DFT results

With DFT (PBE), we obtain for ordered MgS0.6Se0.4 in R3m (remark: doubtful: it includes the strain energy of another functional's geometry) a formation energy of -1.35 eV/atom.

Calculations on LiPSe2 in P4/mmm with WC yield a bulk modulus of 70 GPa.

Calculations on FeMn5Sn2 in Amm2 ((010)-plane biaxial strain: +1.2%) with PET-OMat-S (machine-learned potential) yield an energy relative to the unstrained cell of 2.756 meV/atom and a mean in-plane stress, positive in tension of 2.567 GPa.

With SCAN, we obtain for rhombohedral silver bismuth selenide in R-3m a calculated smallest direct gap of 0.895 eV.

With DFT (PBEsol), we obtain for ordered In0.5Al0.5 in R-3m (remark: doubtful: the k-mesh, or the interpolation on it, may be too coarse) a density of states within about 0.2 eV of the Fermi level of 0.435 states/eV per atom and a mean Fermi velocity of 13.68 10⁵ m/s.

Calculations on CuIn in P4/mmm (Cmmm symmetry prior to relaxation) with WC (remark: doubtful) yield a mean Fermi velocity of 11.98 10⁵ m/s.

Calculations on HfO8Ti2Zr in Pmm2 with r2SCAN+D3(BJ)-ATM yield an electron effective mass of 0.79 m_e.

Calculations on PdSe4Zr in P2/m with WC yield a calculated band gap of 0.00 eV.